Calculated properties

Within GGA-PBEsol, a (100)-oriented slab of Co2 Ni5 Pd2 (thickness ≈ 10 Å, indices referred to the ordered cell, Mn substituted for the outermost Co) is found to have a ⟨d$_{NN}$⟩ of 2.447 Å, a thickness between the outermost atoms of 9.808 Å and a nearest-neighbour distance from a substitution site to the rest of the slab of 2.457 Å. the Cd5 Hg1 O6(010) surface (space group No. 12) (t$_{film}$ = 15.0 Å) was studied in r²SCAN, where its ⟨d$_{NN}$⟩ equals 2.299 Å, its vertical distance between the film's topmost and bottommost nuclei equals 13.24 Å and its shortest interatomic distance d$_{min}$ equals 2.264 Å.